Simulation summary

Task: estimate the GGA-PBEsol result for the (010) TiSi2-type titanium digermanide surface (4.3 Å film).
Answer: average distance from each atom to its closest neighbor 2.605 angstrom, slab thickness between the outermost nuclei 3.402 angstrom and minimum interatomic distance 2.597 angstrom